First-principles data

Task: estimate the DFT-PBEsol result for orthorhombic Al3Ga2P3Se3 (Pmm2).
Answer: formation energy from the elements -0.6 eV atom⁻¹

Task: estimate the DFT (LDA) result for Zn3Sb6Se2S (Cm).
Answer: formation energy from the elements -0.2 eV atom⁻¹

Task: estimate the OFR2 result for orthorhombic Hf2N3W2 (Imm2) (remark: doubtful: it includes the strain energy of another functional's geometry).
Answer: formation energy from the elements -1.0 eV atom⁻¹

Q: What does BEEF-vdW give for triclinic ordered CdS0.2Te0.6Se0.2 (P1)?
A: The formation energy from the elements is -0.5 eV atom⁻¹.

Q: What does DFT-PBEsol give for Ca2SnSb2 (Immm)?
A: The formation energy from the elements is -0.7 eV atom⁻¹.

Q: What does r2SCAN+SOC give for cubic H6NaRuSc (F-43m)?
A: The formation energy from the elements is -0.5 eV atom⁻¹.

Q: What does RPA@r2SCAN give for W3N2 (R-3m)?
A: The formation energy from the elements is -0.2 eV atom⁻¹.

Task: estimate the MACE-MPA-0 (machine-learned potential) result for hexagonal NbRu3 (P63/mmc).
Answer: formation energy from the elements -0.1 eV atom⁻¹